{"formula": "Pb4Sn2S2Te3Se", "sg": "Amm2", "xc": "MACE-MPA-0 (machine-learned potential)", "remark": "doubtful: the cell and its end members may not have kept one structure", "mixing enthalpy with respect to I4/mmm Pb₂SnSSe₂ and I4/mmm Pb₂SnSTe₂ [meV/atom]": 8.272}